According to r²SCAN, the scandium vanadium phosphide ScVP (Pnma) has a field gradient Vzz (Sc) of -0.95 ×10²¹ V/m², a field gradient's asymmetry (Sc) of 0.95, a quadrupole coupling size (Sc) of 5.06 MHz, a highest NQR line (Sc) of 0.978 MHz, a field gradient Vzz (V) of -2.43 ×10²¹ V/m² and a field gradient's asymmetry (V) of 0.49.

At the r2SCAN+rVV10 level, Sr₃SbAs (P2₁/c) shows a field gradient Vzz (Sb) of -3.40 ×10²¹ V/m², a field gradient's asymmetry (Sb) of 0.70, a quadrupole coupling size (Sb) of 44.7 MHz, a highest NQR line (Sb) of 12.4 MHz, a field gradient Vzz (As) of 5.26 ×10²¹ V/m² and a field gradient's asymmetry (As) of 0.76.